Calculated properties

HSE06 on r²SCAN+rVV10 geometries run on Ba-substituted rocksalt CaO (4 Ba_Ca per 16-f.u. cell), single SQS, zero stress, space group P1 (remark: not checked against measurements) finished: computed electronic band gap = 4.28 eV
HSE06 on r²SCAN+rVV10 geometries run on polar orthorhombic (Pca21) ZrO2 with La on 6.25% of the cation sites and compensating vacancies on 1.56% of the O sites, in-plane cell vectors of the polar phase's (111) plane scaled by 0% biaxial strain, own orientation of lowest energy, one special quasi-random Zr30La2O63 cell (remark: not checked against measurements) finished: computed electronic band gap (counting any defect levels) = 4.91 eV